Calculated properties

RPBE gives a (010) slab of SrLaNiCu₂ in Cmcm, orthorhombic an adsorption energy of whole N2 in RPBE of -0.82 eV.
RPBE predicts that a (101̄1) slab of La₂Rh₃Si in R3̄m, rhombohedral has an adsorption energy of whole N2 in RPBE of -0.81 eV.
RPBE predicts that a (110) slab of LaRu₂Si in Cmcm, orthorhombic has an adsorption energy of whole N2 in RPBE of -0.80 eV.
RPBE predicts that a (101̄) slab of Eu₃GaO in P2₁/m, monoclinic has an adsorption energy of whole N2 in RPBE of -1.12 eV.
RPBE gives the (010) surface of NdRu2Si in Cmcm an adsorption energy of whole N2 in RPBE of -0.61 eV.
RPBE gives the (201) surface of Zr2Co2In in P4/mbm an adsorption energy of whole N2 in RPBE of -0.83 eV.
RPBE predicts that the (110) surface of Mo3P in I-42m has an adsorption energy of whole N2 in RPBE of -0.51 eV.
RPBE predicts that a (010) slab of Nd₂Ni₂In in Cmmm, orthorhombic has an adsorption energy of whole N2 in RPBE of -0.52 eV.
RPBE predicts that a (0001) slab of Re₃Co in P6₃/mmc, hexagonal has an adsorption energy of whole N2 in RPBE of -0.38 eV.
RPBE gives a (100) slab of Fe₂TiAl in Fm3̄m, cubic an adsorption energy of whole N2 in RPBE of -1.16 eV.
RPBE gives a (100) slab of Sc₅Co₄Ni₄Si₂ in I4₁/a, tetragonal an adsorption energy of whole N2 in RPBE of -1.23 eV.
RPBE predicts that a (010) slab of Lu₃Y₃NiCuGe₄ in P2/c, monoclinic has an adsorption energy of whole N2 in RPBE of -1.18 eV.
RPBE predicts that a (112) slab of Sc₄Rh₃Sn in P4/mmm, tetragonal has an adsorption energy of whole N2 in RPBE of -0.20 eV.
RPBE predicts that the (01-12) surface of YScSeS in R3m has an adsorption energy of whole N2 in RPBE of -1.34 eV.
RPBE predicts that a (010) slab of LaCoAl₂ in Cmcm, orthorhombic has an adsorption energy of whole N2 in RPBE of -0.76 eV.
RPBE predicts that a (001) slab of ordered LaGe₀.₅Si₁.₅ in Imm2, orthorhombic has an adsorption energy of whole N2 in RPBE of -0.08 eV.
RPBE gives a (110) slab of Ru₂ZrAl in Fm3̄m, cubic an adsorption energy of whole N2 in RPBE of -0.80 eV.
RPBE predicts that a (110) slab of MnFe₂B in Pnma, orthorhombic has an adsorption energy of whole N2 in RPBE of -0.57 eV.